Simulation summary

Compound  Space group  System  Theory  Remark  Result
antipolar orthorhombic Pbca ZrO₂ with cation fractions of 3.12% barium and 3.12% tungsten  -  stress-free, one quasi-random Zr30BaWO64 cell  r2SCAN+rVV10  not checked against measurements  energy relative to the polar Pca21 phase -18.1 meV per formula unit
non-crystalline In-Zn oxide of metal composition In:Zn = 2:1  -  O atom (neighbours In at 2.04 Å (which has 4 O), In at 2.11 Å (5 O), In at 2.30 Å (5 O), In at 2.35 Å (6 O); 2.62 Å from the defect) at an O vacancy holding one H (charge +1; as H on metal; the missing O was bonded to 3 In and 1 Zn; nearest metals In at 1.9 Å, In at 2.3 Å, In at 2.3 Å, Zn at 2.7 Å and In at 3.3 Å)  LAK ΔSCF on r2SCAN geometries  not checked against measurements; a learned potential made the glass; without the cell's charged background, about 0.2 eV higher per unit of positive charge  core-level O 1s binding-energy shift (relative to its element's mean in the defect-free film) 0.13 eV
amorphous In2O3  -  In atom (bonded to 6 O; to 5 O without the defect; 3.51 Å from the defect) at an O vacancy holding one H (charge +1; as H on metal; the missing O was bonded to 3 In; nearest metals In at 2.1 Å, In at 2.2 Å, In at 2.3 Å, In at 3.1 Å and In at 3.2 Å)  LAK on r2SCAN geometries  such values missed their lab check, which had only other elements; a learned potential made the glass  quadrupole coupling C_Q of ¹¹⁵In 283 MHz
MoSi₂  I4/mmm, no. 139  iron impurity atoms dissolved, rich limits set by the pure elements or spontaneous vacancies, ignoring other compounds  r²SCAN  not checked against measurements; may not be converged with the cell's size; this route is in doubt  equilibrium activation energy of diffusion as an interstitial, from its most stable site (Mo-rich) 5.30 eV; equilibrium activation energy of diffusion as an interstitial, from its most stable site (Si-rich) 6.12 eV